DFT results

LiMgAsO4 in Pnma, (100) surface, ending in Mg over 2 O, from the bulk band edges | hybrid DFT (HSE06) | EA: 1.4 eV